First-principles data

Q: What does r2SCAN meta-GGA give for the (100) surface of zirconium tin selenide ZrSn2Se4 (space group Pbam, orthorhombic)?
A: The surface energy is 0.07 J/m^2.